DFT results

When CmVO<sub>4</sub> (I4<sub>1</sub>/amd) is calculated with Boltzmann equation in r²SCAN+U (remark: without scattering by spins), the r2SCAN+U Boltzmann-transport phonon thermal conductivity anisotropy factor (highest/lowest direction) at T = 600 K is 1.20, the r2SCAN+U BTE phonon thermal conductivity κ<sub>ph</sub> in the direction of poorest heat conduction at 600 K is 3.53 W/m-K and the average κ<sub>lat</sub> (r2SCAN+U, 600 K) is 3.77 W/m-K.